[HSE] Cu2BeSiTeSe3 (Pc): net spin moment = 0.00 μB/atom
[r²SCAN] Nb2Ni8TlSb2 (I4/mmm): net spin moment = 0.00 μB/atom
[r²SCAN] Ta4Co6Rh5Ir (I-4m2): net spin moment = 0.38 μB/atom
[r²SCAN] Sn2GeO6 (P4_2/mnm): net spin moment = 0.00 μB/atom
[r²SCAN] Ti29N31 (P-1): net spin moment = 0.00 μB/atom
[r²SCAN] MgIr2PtGaGe (Pnma): net spin moment = 0.00 μB/atom
[r²SCAN+rVV10] BaGe3 (P63/mmc): net spin moment = 0.00 μB/atom
[r²SCAN] Co3InSnS2 (R-3m): net spin moment = 0.00 μB/atom
[r²SCAN+rVV10] TeSeO4 (Ima2): net spin moment = 0.00 μB/atom
[r²SCAN+rVV10] LiBiS2 (C2/c): net spin moment = 0.00 μB/atom
[r²SCAN] K2PbOTe (P-1): net spin moment = 0.00 μB/atom
[r²SCAN] BaSc3Os2Ge (P4/nmm): net spin moment = 0.00 μB/atom
[r²SCAN+rVV10] Hf15Ti4C16As4 (P6_3mc): net spin moment = 0.00 μB/atom
[r²SCAN] LaPd3Au2 (P6/mmm): net spin moment = 0.00 μB/atom
[rev-vdW-DF2] CsNbSBr4 (C2): net spin moment = 0.00 μB/atom
[r²SCAN+rVV10] CsKSiAs2 (C2/m): net spin moment = 0.00 μB/atom
[r²SCAN+rVV10] Ba2HgSe2 (P4/nmm): net spin moment = 0.00 μB/atom
[r²SCAN] Ba2Cu2ThSe5 (C2/m): net spin moment = 0.00 μB/atom
[r²SCAN+rVV10] SiBAsO6 (P2_1): net spin moment = 0.00 μB/atom
[r²SCAN+rVV10] GdAg8Cd2AuGe4Te8Se8 (C2) (remark: the magnetic order is undecided): net spin moment = 0.22 μB/atom
[r²SCAN+rVV10] HgZn5O6 (P31m): net spin moment = 0.00 μB/atom
[r²SCAN] K4Nb6O13 (I4/mmm): net spin moment = 0.00 μB/atom
[r²SCAN+rVV10] Cu2MgSiTe4 (Pmn2_1): net spin moment = 0.00 μB/atom
[r²SCAN+rVV10] Al6AsP5 (C2): net spin moment = 0.00 μB/atom
[r²SCAN+rVV10] WAsPSe2 (P3m1): net spin moment = 0.00 μB/atom
[r²SCAN] Sc9Ti11Si12 (P-62m): net spin moment = 0.22 μB/atom
[HSE] GaRhO3 (C2/m): net spin moment = 0.00 μB/atom
[HSE06+D3] NaSn2I5 (Pbam): net spin moment = 0.00 μB/atom
[r²SCAN] V2W2AlC3 (P63/mmc) (remark: the magnetic order is undecided): net spin moment = 0.00 μB/atom
[r²SCAN+rVV10] AlV(P2O7)2 (P21): net spin moment = 0.00 μB/atom
[r²SCAN] ordered Hg0.5Zn0.5O (R-3m): net spin moment = 0.00 μB/atom
[r²SCAN+rVV10] In2Bi (P63/mmc): net spin moment = 0.00 μB/atom